Formula; Space group; Theory; Remark; KSr2BiO5–KCa2BiO5 mixing energy (Immm endmembers as reference) [meV per atom]
KSrCaBiO5; Imm2; GGA-PBEsol; doubtful: the cell and its end members may not have kept one structure; 7.681